[r2SCAN] rock-salt BaSe (Fm-3m): density = 4.89 g/cm³, cohesive energy = 4.67 eV/atom; vs measured: density 5.02 g/cm³ (B1), cohesive energy 186 kcal/mol, or 4.03 eV per atom (six-coordinate structure)
[r2SCAN] RbNdTa2O6 (P1): density = 6.75 g/cm³, energy above competing phases = 84 meV/atom, states at Fermi level = 0.10 per eV per atom
[r2SCAN] Ba3Ru2P4 (P-1): density = 5.18 g/cm³, energy above competing phases = 46 meV/atom, cohesive energy = 4.69 eV/atom, states at Fermi level = 0.26 per eV per atom
[r2SCAN+U] CuCr2O4 (I4_1/amd): density = 5.40 g/cm³, energy above competing phases = 15 meV/atom; vs measured: density 5.4 g/cm³ (tetragonal spinel)